Calculated properties

When rhombohedral RuNi₂Cu(112̄0) surface (R3m) (7.7 Å film) is calculated with PBEsol (remark: doubtful), the net magnetic moment μ is 0.2 Bohr magnetons per atom.
We ran r2SCAN on orthorhombic La₃CeCu₂O₈ (Amm2) and found that its net magnetic moment μ is 0.0 Bohr magnetons per atom.
We ran HISS on a (001) film of YFe4Sn6 (about 9 Å thick (on the ordered crystal's own axes), with Si for the outermost Sn) and found that its net magnetic moment μ is 0.9 Bohr magnetons per atom.
We ran HSE06 on Ni2Fe2Co2Pd (Pm) and found that its net magnetic moment μ is 1.7 Bohr magnetons per atom.
When rhombohedral LiTl₂TiCl₆(101̄0) surface (R3̄) (8.0 Å film) is calculated with LDA, the net magnetic moment μ is 0.1 Bohr magnetons per atom.
When orthorhombic Mn₆Co₅Ni (Immm) is calculated with HISS, the net magnetic moment μ is 2.5 Bohr magnetons per atom.
We ran HSE06 on the (11-20) surface of KCrOsO6 (P312) (10.2 Å film) (remark: not the ground state) and found that its net magnetic moment μ is 0.2 Bohr magnetons per atom.
We ran N12 on La2CoNiO5 (P-1) and found that its net magnetic moment μ is 0.2 Bohr magnetons per atom.
We ran PBEsol on orthorhombic Ti₃MoCo₂Si₃(010) surface (Amm2) (5.4 Å film) and found that its net magnetic moment μ is 0.1 Bohr magnetons per atom.
When orthorhombic Pd₆CoAl₂ (Fmmm) is calculated with SOGGA, the net magnetic moment μ is 0.3 Bohr magnetons per atom.
We ran PBEsol on a (010) film of Pt5Ni (about 12 Å thick) and found that its net magnetic moment μ is 0.2 Bohr magnetons per atom.
We ran LDA+SOC on the (111) surface of L12 Mn3Sb (Pm-3m) (8.7 Å film) and found that its net magnetic moment μ is 1.9 Bohr magnetons per atom.
When tetragonal LiFeCl₄(100) surface (I4̄) (5.6 Å film) is calculated with PBEsol, the net magnetic moment μ is 0.8 Bohr magnetons per atom.
When orthorhombic Tl₂CrFI₃ (Immm) is calculated with PBEsol, the net magnetic moment μ is 0.6 Bohr magnetons per atom.
We ran HSEsol on Co5CuGa4 (P4/mmm) and found that its net magnetic moment μ is 0.6 Bohr magnetons per atom.
When a (100) slab of CrRh₈ (about 8 Å thick ({110} on the underlying cubic axes), with Au for the outermost Rh) is calculated with PBEsol, the net magnetic moment μ is 0.0 Bohr magnetons per atom.